r²SCAN run on Ti3Pt3ZnSb2 (space group Cc) finished: density = 10.01 g/cm³, energy above competing phases = -30 meV/atom, cohesive energy = 5.05 eV/atom
r²SCAN run on SrAlF5 (space group P212121) finished: density = 4.06 g/cm³, energy above competing phases = 9 meV/atom, cohesive energy = 5.44 eV/atom
HSE06 run on Na3YCu2Se4 (space group P21/m) finished: computed band gap = 1.9 eV
PBE run on GeIIr (space group Pca21) finished: net magnetic moment = 0.0 μB per atom